Calculated properties

* a free-standing (001) film of 6 cation layers cut from polar orthorhombic (Pca21) HfO2, polar axis c, 1×2 cell, with 2 × (OH⁻ added on the positive face and H⁺ added on the negative face), doped with 1 Be for Hf and 1 O vacancy per 52 Å² cell, dopants in the outermost cation layer at the polarization's negative face: r2SCAN on r2SCAN+rVV10 geometries (remark: not checked against measurements; includes a lasting rearrangement of the host) solution energy (taking up wurtzite BeO and giving off monoclinic HfO2) -0.045 eV per Be